DFT results

With r2SCAN, we obtain for triclinic CaU3O10 (#1) a bulk modulus K of 55 GPa.
Calculations on orthorhombic HfTaP (#62) with r2SCAN yield a bulk modulus K of 196 GPa.